Computed values

Crystal  Case  Method  Remark  Relative energy with respect to the wurtzite phase [meV per formula unit]
rock-salt GaN with 6.25% Si substitution and 2.08% compensating cation vacancies (both per cation site)  fully relaxed, single Ga₄₄Si₃N₄₈ SQS  r2SCAN+rVV10  this method missed its lab check  835.7
rock-salt GaN with 18.8% Zr substitution and 6.25% compensating cation vacancies (both per cation site)  fully relaxed, single Ga₃₆Zr₉N₄₈ SQS  LDA  the same calculation in r2SCAN+rVV10 missed its lab check  404.8
B1-phase Al₀.₇₅Sc₀.₂₅N with Ca occupying 4.17% and Zr occupying 4.17% of cation sites  fully relaxed, single Al₃₂Sc₁₂Zr₂Ca₂N₄₈ SQS  r2SCAN+rVV10  this method missed its lab check  147.1
calcium and hafnium co-doped AlN, hexagonal BN-like polymorph with planarity enforced, 25% and 25% of cation sites respectively  fully relaxed, single Al₂₄Ca₁₂Hf₁₂N₄₈ SQS  HSE06 on r2SCAN+rVV10 geometries  not checked against measurements  103.2
rock salt AlN with Zr on 18.8% of the cation sites and compensating vacancies on 6.25% of the cation sites  stress-free, one quasi-random Al36Zr9N48 cell  PBEsol  the same calculation in r2SCAN+rVV10 missed its lab check  92.3
B1-phase AlN with Mg occupying 33.3% and V occupying 16.7% of cation sites  fully relaxed, single Al₂₄Mg₁₆V₈N₄₈ SQS  r²SCAN  the same calculation in r2SCAN+rVV10 missed its lab check  88.7
GaN:Sc (45.8 cat%), layered hexagonal structure with the layers fixed flat  fully relaxed, single Ga₂₆Sc₂₂N₄₈ SQS  LDA  not checked against measurements  87.1
Al₀.₇₅Sc₀.₂₅N:Lu (12.5 cat%), layered hexagonal structure with the layers fixed flat  fully relaxed, single Al₃₀Sc₁₂Lu₆N₄₈ SQS  r2SCAN+rVV10  not checked against measurements  95.4
Mg-doped rocksalt ZnO with 25% of the cation sites substituted  fully relaxed, single Zn₃₆Mg₁₂O₄₈ SQS  r2SCAN+rVV10  this method missed its lab check  49.4
magnesium and silicon co-doped GaN, hexagonal BN-like polymorph with planarity enforced, 8.33% and 8.33% of cation sites respectively  fully relaxed, single Ga₄₀Mg₄Si₄N₄₈ SQS  HSE06 on r2SCAN+rVV10 geometries  not checked against measurements  443.5
rock salt AlN with Zn on 18.8% of the cation sites and compensating vacancies on 6.25% of the N sites  stress-free, one quasi-random Al39Zn9N45 cell  r2SCAN+rVV10  this method missed its lab check  293.3
rock salt GaN with Sb on 4.17% of the cation sites  stress-free, one quasi-random Ga46Sb2N48 cell  r2SCAN+rVV10  this method missed its lab check; an electronic state is unsure; a structure has almost no gap, so the k-mesh may be too coarse  840.6
layered hexagonal (held flat) AlN with Zn on 25% of the cation sites and Ti on 25% of the cation sites  stress-free, one quasi-random Al24Zn12Ti12N48 cell  LDA  not checked against measurements  78.3
rock-salt AlN with 6.25% Hf substitution and 2.08% compensating cation vacancies (both per cation site)  fully relaxed, single Al₄₄Hf₃N₄₈ SQS  PBEsol  the same calculation in r2SCAN+rVV10 missed its lab check  151.2
Zr-doped layered hexagonal Al₀.₇₅Sc₀.₂₅N with charge-compensating cation vacancies (Zr on 18.8%, vacancies on 6.25% of cation sites), layers held flat  fully relaxed, single Al₂₄Sc₁₂Zr₉N₄₈ SQS  LDA  not checked against measurements  20.4
nonpolar layered hexagonal Al₀.₇₅Sc₀.₂₅N in which the layers are held flat, zinc substitutes for 12.5% of the cations and 4.17% of the nitrogen sites are left empty to compensate  fully relaxed, single Al₃₀Sc₁₂Zn₆N₄₆ SQS  r²SCAN  not checked against measurements  87.1